Calculated properties

amorphous InGaZnO4 (cooled at 270 K/ps), O atom (bonded to 1 In and 2 Ga; to 2 In and 2 Ga without the defect; 2.60 Å from the defect) at interstitial H (charge +1; as a hydroxyl; nearest metals Zn at 2.4 Å, Zn at 2.5 Å, Zn at 2.6 Å, Ga at 2.6 Å and In at 2.6 Å) by HSE06 on r²SCAN geometries (remark: such values missed their lab check; a learned potential made the glass) → electric quadrupole coupling constant C_Q of the O-17 nucleus 4.81 MHz